AlN, Al-site Ti, neutral, 1 unpaired electron, 1e20 defects/cm³, 300 K, relaxation-time approximation by HSE06 (partly with r2SCAN force constants) + T-matrix and Boltzmann transport (remark: the same calculation in r2SCAN missed its lab check; leaves out scattering by the defect's spin or reorientation) -> phonon frequency (below which 50% of the heat is carried) 3.5 THz, phonon mean free path (below which 50% of the heat is carried) 390 nm
gaseous Mo(NtBu)(NMe2)2, name: (tert-butylimido)bis(dimethylamido)molybdenum by ωB97M-V//ωB97X-D3(BJ) (remark: a ground state's spin is unsure) -> change in the cation's energy on relaxing from the neutral's geometry -0.05 eV
amorphous SiO2 with 4.1 OH per nm², C atom (bonded to 3 H and C; C-C 1.52 Å; one of 2 alike) of intact adsorbed Hf(NEtMe)4, coverage 0.69 per nm² by HSE06 ΔSCF on r2SCAN+rVV10 geometries (remark: its lab check passed, but had no case like this; one small patch, and a learned potential made the glass; the surface is metastable, as it has a lower form; at best metastable, as a reacted form is lower) -> core-level C 1s binding energy (from the vacuum level of the adsorbate-free surface, calibrated to one measured line) 289.83 eV
dissociative attachment process e + SiHCl₃ → H + SiCl₃⁻ in the gas phase by B2GP-PLYP-D3(BJ)//ωB97X-D3(BJ) (remark: not checked against measurements) -> thermochemical threshold energy at 0 K 0.96 eV
single gas-phase pair of neutral Li and Pt atoms, lowest electronic state found, classical scattering by the repulsive part of the potential, by centre-of-mass energy by scalar-relativistic r2SCAN (remark: not checked against measurements) -> momentum-transfer cross section (at 100 eV) 2.08 Å², momentum-transfer cross section (at 300 eV) 1.16 Å², momentum-transfer cross section (at 1000 eV) 0.533 Å², momentum-transfer cross section (at 3000 eV) 0.227 Å²
Ir(111)-(2×2)-O (θ = 1/4, fcc sites), surface Ir atom (bonded to 9 Ir, and to C of the adsorbate; 1.2 Å below the adsorbate-free surface's top heavy atom) beside reacted ZnMe2 (split into CH3Zn (on Ir) and CH3 (on Ir)), coverage 0.98 per nm² by RPBE ΔSCF on r2SCAN+rVV10 geometries (remark: its lab check passed, but had no case like this; other products may be lower) -> core-level Ir 4f7/2 binding energy (from the Fermi level, calibrated to one measured line) 60.37 eV, core-level Ir 4f7/2 binding-energy shift (relative to the substrate's own line) -0.44 eV
gas-phase dissociation BCpCl2⁺ → BCl2⁺ + Cp by ωB97M-V//ωB97X-D3(BJ) (remark: not checked against measurements) -> dissociation energy at 0 K 2.54 eV
pristine TiN (100) facet, surface Ti atom (bonded to 5 N and H, and to C of the adsorbate; 0.1 Å below the adsorbate-free surface's top heavy atom) beside intact adsorbed (benzene)(1,3-cyclohexadiene)ruthenium, coverage 0.86 per nm² by RPBE ΔSCF on r2SCAN+rVV10 geometries (remark: its lab check passed, but had no case like this; partly dissociated, with a bond stretched by over 18%) -> core-level Ti 2p3/2 binding-energy shift (relative to the substrate's own line) 0.17 eV
B3 AlP, Al-site Ti, charge +1, no free-carrier scattering, 1e20 defects/cm³ by r2SCAN + T-matrix and Boltzmann transport (remark: this method missed its lab check on dopants that give free carriers; the defect's scattering is probably a little low) -> lattice thermal conductivity at 300 K (with only the defect's force-constant change) 68.2 W/(m K)
loss of H⁺ from [AlF₂(H₂O)₄]⁺ to give [AlF₂(OH)(H₂O)₃] in water by PBE0-D3(BJ)/SMD//B3LYP-D4 with no outer waters and a literature proton hydration energy (remark: the same calculation in ωB97M-V/SMD missed its lab check; the method's mean absolute error on like measurements is 4.1 log units) -> pKa at 25 °C 6.7
pristine α-Al₂O₃(0001), surface Al atom (bonded to 3 O, and to F of the adsorbate; 0.3 Å above the adsorbate-free surface's top heavy atom) beside intact adsorbed MoF6, coverage 0.73 per nm² by HSE06 ΔSCF on r2SCAN+rVV10 geometries (remark: its lab check passed, but had no case like this; partly dissociated, with a bond stretched by over 18%; at best metastable, as a reacted form is lower; a bond of the surface opens) -> core-level Al 2p3/2 binding-energy shift (relative to the substrate's own line) 0.05 eV
hexagonal Zr₄Al₃ (space group P6/mmm, no. 191), 0.2 at.% excess Al by r2SCAN + dilute-defect thermodynamics (remark: this method missed its lab check on diffusion in compounds; a lower path may exist) -> effective activation energy at 300 °C of diffusion by the Zr vacancy, formation plus migration (in the basal plane) 4.59 eV, effective activation energy at 300 °C of diffusion by the Al interstitial, formation plus migration (in the basal plane) 3.66 eV, effective activation energy at 300 °C of diffusion by the Zr interstitial, formation plus migration (in the basal plane) 6.03 eV
bare W(110), reaction HfCp(NMe2)3 → Hf(C5H5)(NMe2)2* + NMe2* (HfCp(NMe2)3 = (cyclopentadienyl)tris(dimethylamido)hafnium) at a full inhibitor layer of benzenethiol (bound by PhSH → C6H5* + S* + ½ H2; 2.0 per nm²), 1.48 nm² cell, gas at 10 Pa by transition-state theory on optB88-vdW//r2SCAN+rVV10 (remark: not checked against measurements; the inhibitors move aside, over an unknown barrier; the product can fall back, so it assumes a further step that takes 1 s; with estimated vibrations) -> log10 of the net rate per site in s⁻¹, ignoring competing reactions (150 °C) -26.8, log10 of the net rate per site in s⁻¹, ignoring competing reactions (250 °C) -25.5, log10 of the net rate per site in s⁻¹, ignoring competing reactions (350 °C) -24.6
(426̄1) TB in h.c.p. Ru by PBEsol (remark: the same calculation in r2SCAN missed its lab check) -> grain boundary energy 2.154 J/m²
regular near-interface Si-Si bond in SiO₂/Si(001) after S addition (model 2), 1.9 Å into the Si from interface 1 by r2SCAN (remark: one site in one model; one charge is only metastable; the same calculation in HSE06 missed its lab check) -> transition level above valence band of Si (+2/+1) -0.41 eV
pristine molybdenum (110) substrate, surface Mo atom (bonded to H and 10 Mo, and to Si of the adsorbate; level with the adsorbate-free surface's top heavy atom; one of 4 alike) beside intact adsorbed Si2H6, coverage 0.89 per nm² by r2SCAN ΔSCF on r2SCAN+rVV10 geometries (remark: its lab check passed, but had no case like this; partly dissociated, with a bond stretched by over 18%; at best metastable, as a reacted form is lower) -> core-level Mo 3d5/2 binding energy (from the Fermi level, calibrated to one measured line) 227.63 eV, core-level Mo 3d5/2 binding-energy shift (relative to the substrate's own line) -0.26 eV, initial-state part of the Mo 3d5/2 shift (relative to the substrate's own line) -0.18 eV, final-state (screening) part of the Mo 3d5/2 shift (relative to the substrate's own line) -0.08 eV